Computed values

According to PBE0-D3(BJ), the gas-phase reaction CoCp(cod) → Co(cod) + Cp (cod: 1,5-cyclooctadiene) (remark: not checked against measurements) has a bond dissociation enthalpy at 298 K of 365.8 kJ/mol and a reaction entropy at 298 K and 1 bar of 211 J/(mol K).

According to RPBE, Pd₂In₃ (P-3m1) (remark: not checked against measurements) has a squared Drude plasma energy (along a) of 32.2 eV² and a squared Drude plasma energy (along c) of 19.9 eV².

At the scalar-relativistic MP2 level, the isolated neutral N–Sc diatomic system (unrestricted formalism, lowest electronic state obtained) (remark: unlike r2SCAN's) shows a net number of unpaired spins (0.4 Å apart) of 2, a net number of unpaired spins (0.45 Å apart) of 2 and a net number of unpaired spins (0.8 Å apart) of 2.

At the ωB97M-V//ωB97X-D3(BJ) level, the gas-phase reaction Al(CH3CH(CH3)O)(CH3)2 + Si(OCH3)(OSiH3)3 → Al(OSi(OSiH3)3)(CH3)2 + CH3CH(CH3)OCH3 (second reactant: a molecular model of a methoxy group; surface modeled: silica) shows a Eckart tunneling factor at the highest transition state (100 °C) of 1.3, a Eckart tunneling factor at the highest transition state (200 °C) of 1.2, a Eckart tunneling factor at the highest transition state (300 °C) of 1.1 and a Eckart tunneling factor at the highest transition state (400 °C) of 1.1.